With rev-vdW-DF2, we obtain for one scandium atom incorporated in delta-phase Ni2Si at the nickel lattice site 0.7 Å below the (100) surface terminated by nickel (lattice parameters b < a < c, Sc moves off the lattice site on relaxation) (remark: this method missed its lab check on pure metals; the clean slab may be magnetic; run without spin, though it may be magnetic) an E_sub (Sc from Sc(s), Ni to FM Ni(s)) of -0.24 eV.
With harmonic transition-state theory on r²SCAN+rVV10//rev-vdW-DF2, we obtain for CH2N(a) → CH2(a) + N(a) on RuAl(110)-Al/Ru (remark: the same calculation in rev-vdW-DF2 missed its lab check on barriers; the slab's lower magnetic state isn't used) a log10(kf/s⁻¹) at 200 °C of -3.2, a log10(kf/s⁻¹) at 300 °C of -0.3, a log10(kf/s⁻¹) at 400 °C of 1.8 and a common logarithm of the rate constant of the back reaction in s⁻¹ per site, at 300 °C and unit coverages of -2.7.
Calculations on the intermediate in the aqueous cleavage of the Si-H bond of SiH(OH)2-H by HF (3 further explicit waters, etchant at 1 mol/L, associative path; at this point: adduct) with ωB97M-V/SMD//B3LYP-D4 yield a WBI of the Si–H bond to the leaving group of 0.84, a q_IAO(central Si) of 1.41 e, a q_IAO(leaving H) of -0.25 e and a Si–F Wiberg index for the newly created bond of 0.44.
Calculations on an O atom (bonded to C, and to Si of the surface) of intact adsorbed dicobalt hexacarbonyl tert-butylacetylene on clean (010)-oriented NiSi surface (Pnma convention, b shorter than a and c) (adsorbed at a surface density of 0.44 × 10¹⁴ per cm²) with r²SCAN+rVV10 (remark: the thin slab distorts; the surface is metastable, as it has a lower form; partly dissociated, with a bond stretched by over 18%; a bond of the surface opens) yield a d(O–C) of 1.27 Å, an adsorbate–surface O–Si bond length of 1.78 Å and a height above the topmost non-hydrogen atom of the adsorbate-free surface of 1.5 Å.